Computed values

With PET-OMat-S (machine-learned potential), we obtain for N₃NbTa₂ (Pmm2, #25) (+2% [010] uniaxial strain) a mean atomic volume of 12 A^3/atom.